compound	space group	case	functional	result
tetragonal Cd$_{5}$SSe$_{4}$(100) surface	I-4, tetragonal	19.1 Å thick film	HSE06 hybrid DFT	ionization potential 6.16 eV
ZnSnPSb	I212121	Se substituting for P, 1 in 8	HSE06 hybrid DFT	substitution energy 0.11 eV